Within r²SCAN on HSE06 geometries, a pair made of a zinc antisite on the gallium site and a zinc antisite on the gallium site (Zn_Ga–Zn_Ga) in IGZO (InGaZnO4) (P2/m) (Ga and Zn ordered in rows, charge +1, spin 3/2, about Cs symmetry, nucleus: Ga with 5 O at 1.84 to 2.15 Å, 3.97 Å from the atom with the most spin, mean of 2 alike) (remark: the sign means little, as η is near 1) is found to have a ⁶⁹Ga quadrupolar coupling constant C_Q of -15.0 MHz.
Within PBEsol on HSE06 geometries, a pair made of a magnesium-for-gallium substitution and a nitrogen-site vacancy (Mg_Ga–V_N) in wurtzite gallium nitride (P63mc) (charge +1, spin 1/2, about Cs symmetry, nucleus: Ga with 4 N at 1.93 to 2.00 Å, 5.29 Å from the atom with the most spin, mean of 2 alike) (remark: this charge is never the stable one) is found to have a ⁶⁹Ga quadrupolar coupling constant C_Q of 16.1 MHz and a N↑ − N↓ in the atom's Voronoi cell of 0.004 electrons.
Within HSE06, Na on Ga's site in β-Ga2O3 (C2/m) (charge -1, spin 1/2, on the Ga site with 6 O at a mean 2.00 Å, about C1 symmetry, nucleus: Ga with 6 O at 1.94 to 2.05 Å, 2.05 Å from the atom with the most spin) is found to have a ⁶⁹Ga quadrupolar coupling constant C_Q of 18.0 MHz, a quadrupolar asymmetry parameter η_Q of 0.85, a N↑ − N↓ in the atom's Voronoi cell of -0.006 electrons, a net s-electron spin within the atom's projector augmented-wave sphere of -0.003 electrons and a site-projected net spin of p character (PAW sphere) of -0.006 electrons.